First-principles data

Task: estimate the r2SCAN result for the complex formed by H at an interstitial site and Ca on the Hf site in monoclinic HfO2 (net spin 1 μB at charge 0 and 0 μB at charge -1) (remark: one charge is never the lowest (negative U); such barriers missed their lab check, and real ones can be far lower).
Answer: classical electron capture barrier at charge 0 from the configuration coordinate diagram 1.55 eV